| formula | symmetry | case | functional | remark | result |
|---|---|---|---|---|---|
| monoclinic hafnium oxide | - | Ag in an interstitial position, ground-state structure at each charge state q | HSE06 | not checked against measurements | change in formation energy at a hydrostatic volume change of -1.5% (charge +3, Fermi level at the valence band top) 224 meV; change in formation energy at a hydrostatic volume change of +1.5% (charge +3, Fermi level at the valence band top) -270 meV; change in formation energy at -2% biaxial strain in the (001) plane (charge +3, Fermi level at the valence band top) 345 meV; change in formation energy at +2% biaxial strain in the (001) plane (charge +3, Fermi level at the valence band top) -456 meV; change in formation energy at -1% strain under uniaxial stress along [100] (charge +3, Fermi level at the valence band top) 41 meV; change in formation energy at +1% strain under uniaxial stress along [100] (charge +3, Fermi level at the valence band top) -50 meV |
| rutile TiO2 with 2 Ti replaced by Y and 1 by Mo in a supercell of 8 formula units | - | lowest-energy configuration found, zero stress, space group Imm2, ideal rutile axes a ≤ b | LDA | the same calculation in r2SCAN+rVV10 missed its lab check; the cell is polar, so this may be a frozen ferroelectric's response; undoped rutile TiO2 comes out much too soft | soft-mode frequency along a 168 cm-1; soft-mode frequency along b 168 cm-1; soft-mode frequency along c 58 cm-1; soft-mode share of the ionic permittivity along a 0.33; soft-mode share of the ionic permittivity along b 0.33; soft-mode share of the ionic permittivity along c 0.35 |
| rhodium (Rh) | Fm-3m, no. 225 | hop of a single Cr impurity into an adjacent Rh vacancy, jump vector (0, 0.5, 0.5) in fractional coordinates, jump length 2.69 Å | r2SCAN | not checked against measurements | energy barrier 1.25 eV |
| β-Si3N4(0001) surface with 6.0 NH2 and 6.0 NH groups per nm² | - | surface Si atom (bonded to 3 N, and to S of the adsorbate; 1.4 Å below the adsorbate-free surface's top heavy atom) beside reacted atomic S (turned into H2NS (with NH2 from the slab, on Si)), 0.67 nm⁻² coverage | r²SCAN+rVV10 | other products may be lower | shortest bond length Si-N 1.70 Å; longest bond length Si-N 1.73 Å; bond length Si-S (to the adsorbate) 2.19 Å |
| non-crystalline SiO2 with 4.1 surface OH groups per square nanometer | - | reaction O-[C5H13O2Si]* + HfCl4 → O-HfCl3* + [C5H13O2Si]Cl at a full inhibitor layer of trimethoxy(propyl)silane (bound by Si(nPr)(OMe)3 + H* → SiC5H13O2* + CH4O; 2.8 per nm²), 1.45 nm² supercell, gas pressure 10 Pa | transition-state theory on HSE06-D3(BJ)//r²SCAN+rVV10 | not checked against measurements; one patch of a glass that a learned potential made; the slab has a lower form; with estimated vibrations | log10 of the rate constant of the reaction from the adsorbed state in s⁻¹ (250 °C) -14.1 |
| gas-phase dissociative ionization e⁻ + LuMe → Lu⁺ + CH3 + 2 e⁻ | - | - | B2GP-PLYP-D3(BJ)//ωB97X-D3(BJ) | not checked against measurements | thermochemical threshold energy at 0 K 8.36 eV |
| CuAu-I ordered InGaAs2 | - | Ga vacancy defect, N↑ − N↓ equivalent to 0 μB at q = -1 and 1 μB at q = -2 | HSE06 | the spin is unsure; may be a broken-symmetry spin state | mass-weighted displacement ΔQ between the charge states (-1/-2) 6.89 amu^½ Å; largest displacement of an atom between the charge states (-1/-2) 0.33 Å |
| ion-pair production in the gas phase (e + NiHF → NiF⁺ + H⁻ + e) | - | - | PBE0-D3(BJ)//ωB97X-D3(BJ) | not checked against measurements | thermochemical threshold energy at 0 K 11.33 eV |